Calculated properties

[DFT-r2SCAN] a-GaZnO (Ga:Zn = 2:1), O atom (bonded to 2 Ga and 1 Zn; to 3 Ga without the defect; 2.49 Å from the defect) at interstitial H (charge -1; as a hydroxyl; nearest metals Zn at 2.3 Å, Ga at 2.4 Å, Zn at 2.9 Å, Ga at 2.9 Å and Ga at 3.1 Å) (remark: not checked against measurements; a learned potential made the glass; metals trap two of the electrons; includes a lasting rearrangement of the glass; without the cell's charged background, about 0.2 eV higher per unit of positive charge; with the core hole its sign may differ): initial-state O 1s binding-energy shift (relative to its element's mean in the defect-free film) = -0.82 eV, initial-state O 1s binding-energy shift (relative to the same atom without the defect) = -0.99 eV